Calculated properties

PBEsol predicts that CuPt-ordered GaAlAs2 (external pressure of 0.5 GPa) has a min. optical phonon freq. at Γ (imag. as negative) of 62.28 cm^-1.
mBJ predicts that Cd6SeTe5 in P3m1 has a directionally averaged hole effective mass (harmonic mean) of 0.382 m_0.